DFT results

r²SCAN predicts that AgSn (space group No. 156) has a formation energy from the elements of 0.2 eV/atom. PBE gives TaRe (space group No. 129) a formation energy from the elements of -0.2 eV/atom.